r²SCAN+rVV10 predicts that the reaction Al(CH3)3(g) → Al(CH3)2* + CH3* (dissociative adsorption; Al(CH3)2 goes to the N atom and CH3 to the In atom) at two top atoms that face each other across a trough (bare In and bare N) on clean InN(10-10) (1.61 nm² cell) has a bond distance of the new Al-N bond in the product state of 1.86 Å and a bond distance of the new C-In bond in the product state of 2.22 Å.